Computed values

| Crystal | Symmetry | System | observed | Method | Remark | Result |
|---|---|---|---|---|---|---|
| CoNi5Cu4 | P4/mmm | - | - | SOGGA | - | density of states within about 0.2 eV of the Fermi level 1.094 states/eV per atom; largest spin moment on one atom 1.655 μB |
| trigonal Hf3ScBi2As2 | No. 156 | - | - | DFT (PBEsol) | - | lowest optical phonon at the zone centre (negative if imaginary) 62.77 cm⁻¹ |
| monoclinic Na2AuGaF6 | No. 12 | - | - | DFT (PBEsol) | - | volume 14.6 Å³ per atom |
| 2H-SrNiO3 | - | - | - | PET-MAD-S 1.6 (machine-learned potential) | - | volume 11.9 Å³ per atom |
| orthorhombic Nb2SbO7F | No. 65 | +1.5% biaxial strain parallel to (001) | - | mBJ | - | theoretical smallest direct gap 3.023 eV |
| tetragonal HgIn2S4 | No. 82 | - | HgIn2S4 (spinel, Fd-3m): band gap 2.0 eV (300 K, direct, optical) | r2SCAN meta-GGA | - | theoretical band gap 1.55 eV |
| tetragonal BaSrCo4P8 | No. 123 | - | - | DFT-LDA | - | density of states within about 0.4 eV of the Fermi level 0.559 states/eV per atom |
| monoclinic Si2H2Cl4 | No. 14 | uniaxial strain ∥ [001]: +1% | - | DFT-LDA | doubtful | mean electron effective mass 1.64 electron masses |